Compound, Symmetry, Case, Functional, Result, experiment
tetragonal InMg2AgTe4, I-42m, -, DD-RSH-CAM with spin-orbit coupling, calculated VBM–CBM gap 2.27 eV, -
rhombohedral SnGeNb2P6O24, R3, -, r2SCANh, heat of formation -2.44 eV per atom, -
rhombohedral nickel carbonate, R-3c, -, r²SCAN, K_0 147 GPa, bulk modulus 131 GPa
cubic CrV, Pm-3m, -, PBEsol, heat of formation -0.09 eV per atom, -
orthorhombic BeHg2Te3, Imm2, "point defect V_Hg (q = 0), in the mercury-rich limit", r2SCAN+rVV10, E_form 0.92 eV, -
monoclinic Sc5SiTe5, C2/m, -, r²SCAN, ρ_calc 5.07 g/cm3; energy relative to the most stable decomposition products 34 meV atom⁻¹; atomisation energy per atom 4.59 eV per atom; DOS(E_F) 0.28 per eV per atom, -
Zn2SnSiP4, I-4, interstitial Al, "r2SCAN, against HSE06's band edges", deepest defect level measured from the nearest band edge 0.87 eV, -
monoclinic NiZr2Ge, P21/m, (100) surface, r²SCAN, DFT-r2SCAN adsorption energy of atomic hydrogen -0.86 eV, -